DFT results

When ordered Mg0.5Hg0.5Se0.75Te0.25 in Cm is calculated with PBE, the V/N is 30.4 Å3/atom.

We ran MACE-MPA-0 (machine-learned potential) on Li1 Sb1 Te2 in C2/m and found that its V/N is 28.7 Å3/atom.

We ran SevenNet-0+D3(BJ) (machine-learned potential) on ordered ZrSi0.5Ge0.5O4 in Imm2 and found that its V/N is 10.9 Å3/atom.

We ran PBE on Ag2 Li1 in Fd-3m ((001)-plane biaxial strain: -1%) and found that its V/N is 19.7 Å3/atom.